Calculated properties

RPBE ΔSCF on r²SCAN+rVV10 geometries run on O-covered Mo(110) (0.50 ML, threefold sites, 2×1), surface Mo atom (bonded to O, H and 10 Mo; 1.2 Å below the adsorbate-free surface's top heavy atom; one of 2 alike) beside the adsorbed product of the step H2 → H* + H* (H2 dissociates at a bond to H), coverage 0.89 per nm² (remark: the product may have lower forms) finished: Mo 3d5/2 binding energy (referenced to the Fermi level, calibrated to one measured line) = 228.03 eV, ΔBE(Mo 3d5/2) vs. the substrate peak = 0.13 eV